Computed values

Formula & Symmetry & Case & Method & Result & experiment \\
\hline
cubic Hf$_{3}$N$_{4}$ & I$\bar{4}$3d, No. 220 & -3% biaxial strain in the (110) plane & vdW-DF-cx & computed band gap 0.97 eV & unstrained Hf3N4 (cubic (c-Hf3N4), I-43d): band gap = 1.8 eV \\
WCo$_{2}$ & C2/m, No. 12 & at 12 GPa & HISS & volume 11.2 Å³ per atom & - \\
ScZrNO$_{2}$ & Imma, No. 74 & - & DFT-PBEsol & lowest optical phonon at the zone centre (negative if imaginary) -201.2 cm⁻¹; onset of strong absorption (10 per μm) 2.312 eV; reflectance at 589 nm 28.33 %; refractive index at 589 nm 3.255; extinction coefficient at 589 nm 0.249; refractive index at 193 nm 2.122 & - \\
ZrCo2SiGe & I4mm & - & PET-OMat-S (machine-learned potential) & elastic constant C44 87.38 GPa; Poisson's ratio (Hill average) 0.286; longitudinal speed of sound in a polycrystal 6.152 km/s; transverse speed of sound in a polycrystal 3.366 km/s; elastic Debye temperature 462.2 K & - \\
PtAu2AgIn2 & R3m & at 1.5 GPa & DFT-r2SCAN & volume 20.9 Å³ per atom & - \\
Hf$_{2}$RhCu$_{3}$Al$_{2}$ & P3m1, No. 156 & - & DFT-r2SCAN & volume 15.4 Å³ per atom & - \\
Sr2NF & Fd-3m & - & DFT-PBEsol & volume 18.5 Å³ per atom & - \\
Mg$_{2}$ZnBN$_{3}$ & I4/mmm, No. 139 & - & DFT (LDA) & formation energy -1.01 eV per atom & - \\